{"formula": "pyrochlore lutetium titanate", "sg": "No. 227", "xc": "the study of doping limits (r2SCAN, against HSE06's band edges)", "p-type pinning level E_pin − E_VBM [eV]": 1.60}
{"formula": "NbCaO4", "sg": "No. 2", "xc": "the study of doping limits (r2SCAN, against HSE06's band edges)", "p-type pinning level E_pin − E_VBM [eV]": 0.89}
{"formula": "Te2O5", "sg": "P21", "xc": "the study of doping limits (r2SCAN, against HSE06's band edges)", "p-type pinning level E_pin − E_VBM [eV]": 0.98}
{"formula": "zirconium trisulfide (ZrS3)", "sg": "No. 11", "xc": "the study of doping limits (r2SCAN+rVV10, against HSE06's band edges)", "p-type pinning level E_pin − E_VBM [eV]": -0.39, "E_CBM − E_pin for n-type doping [eV]": -0.71, "larger of the n-type and p-type doping limits [eV]": -0.39}
{"formula": "CuSi2P3", "sg": "No. 9", "xc": "the study of doping limits (r2SCAN, against HSE06's band edges)", "p-type pinning level E_pin − E_VBM [eV]": -0.48, "E_CBM − E_pin for n-type doping [eV]": -0.36}
{"formula": "CdLaPO", "sg": "No. 129", "xc": "the study of doping limits (r2SCAN, against HSE06's band edges)", "p-type pinning level E_pin − E_VBM [eV]": -0.05, "E_CBM − E_pin for n-type doping [eV]": 1.25}
{"formula": "GaNaGeS4", "sg": "No. 14", "xc": "the study of doping limits (r2SCAN+rVV10, against HSE06's band edges)", "p-type pinning level E_pin − E_VBM [eV]": 1.13}
{"formula": "copper aluminum ditelluride (CuAlTe2)", "sg": "No. 122", "xc": "the study of doping limits (r2SCAN+rVV10, against HSE06's band edges)", "p-type pinning level E_pin − E_VBM [eV]": -0.33, "E_CBM − E_pin for n-type doping [eV]": 1.44, "larger of the n-type and p-type doping limits [eV]": 1.44}
{"formula": "Pb3SnTe4", "sg": "R-3m", "xc": "the study of doping limits (r2SCAN+rVV10, against HSE06's band edges)", "p-type pinning level E_pin − E_VBM [eV]": -0.30, "E_CBM − E_pin for n-type doping [eV]": 0.29}
{"formula": "KLaSiC4N8", "sg": "No. 18", "xc": "the study of doping limits (r2SCAN, against HSE06's band edges)", "p-type pinning level E_pin − E_VBM [eV]": 2.65}
{"formula": "Ga4SnSb2Te", "sg": "I-4", "xc": "the study of doping limits (r2SCAN+rVV10, against HSE06's band edges)", "p-type pinning level E_pin − E_VBM [eV]": 0.09, "E_CBM − E_pin for n-type doping [eV]": 0.49, "lower of the n-type and p-type doping limits [eV]": 0.09}
{"formula": "Ba4P3", "sg": "No. 55", "xc": "the study of doping limits (r2SCAN+rVV10, against HSE06's band edges)", "p-type pinning level E_pin − E_VBM [eV]": 0.38}
{"formula": "ScSbS3", "sg": "Pnma", "xc": "the study of doping limits (r2SCAN+rVV10, against HSE06's band edges)", "p-type pinning level E_pin − E_VBM [eV]": 0.55, "E_CBM − E_pin for n-type doping [eV]": 0.368}
{"formula": "AlZnSbTe", "sg": "No. 31", "xc": "the study of doping limits (r2SCAN+rVV10, against HSE06's band edges)", "p-type pinning level E_pin − E_VBM [eV]": 0.05, "E_CBM − E_pin for n-type doping [eV]": 0.86}
{"formula": "Ag2CdSnSe3S", "sg": "Pc", "xc": "the study of doping limits (r2SCAN+rVV10, against HSE06's band edges)", "p-type pinning level E_pin − E_VBM [eV]": 0.45, "E_CBM − E_pin for n-type doping [eV]": 0.12}
{"formula": "rhombohedral Sn2K2O3", "xc": "the study of doping limits (r2SCAN, against HSE06's band edges)", "p-type pinning level E_pin − E_VBM [eV]": -0.71}
{"formula": "ScNbNi2Sn2", "sg": "I-42d", "xc": "the study of doping limits (r2SCAN, against HSE06's band edges)", "p-type pinning level E_pin − E_VBM [eV]": 0.07, "E_CBM − E_pin for n-type doping [eV]": -0.47, "lower of the n-type and p-type doping limits [eV]": -0.47}
{"formula": "CaAsP2", "sg": "No. 2", "xc": "the study of doping limits (r2SCAN, against HSE06's band edges)", "p-type pinning level E_pin − E_VBM [eV]": -1.00, "E_CBM − E_pin for n-type doping [eV]": -0.54, "lower of the n-type and p-type doping limits [eV]": -1.00}
{"formula": "AlGaSrTe4", "sg": "No. 23", "xc": "the study of doping limits (r2SCAN+rVV10, against HSE06's band edges)", "p-type pinning level E_pin − E_VBM [eV]": 0.26, "E_CBM − E_pin for n-type doping [eV]": -0.09}
{"formula": "HgCdTeSe", "sg": "I212121", "xc": "the study of doping limits (r2SCAN+rVV10, against HSE06's band edges)", "p-type pinning level E_pin − E_VBM [eV]": -0.19, "E_CBM − E_pin for n-type doping [eV]": -0.57, "lower of the n-type and p-type doping limits [eV]": -0.57}
{"formula": "magnesite (magnesium carbonate)", "xc": "the study of doping limits (r2SCAN+rVV10, against HSE06's band edges)", "p-type pinning level E_pin − E_VBM [eV]": 0.28, "E_CBM − E_pin for n-type doping [eV]": 1.79}
{"formula": "lanthanum oxyselenide (La2O2Se)", "sg": "No. 164", "xc": "the study of doping limits (r2SCAN, against HSE06's band edges)", "p-type pinning level E_pin − E_VBM [eV]": -0.01, "E_CBM − E_pin for n-type doping [eV]": -0.40}
{"formula": "Ag2GeSeS2", "sg": "No. 9", "xc": "the study of doping limits (r2SCAN+rVV10, against HSE06's band edges)", "p-type pinning level E_pin − E_VBM [eV]": -0.15}
{"formula": "SnScCuS3", "sg": "No. 36", "xc": "the study of doping limits (r2SCAN+rVV10, against HSE06's band edges)", "p-type pinning level E_pin − E_VBM [eV]": 0.22}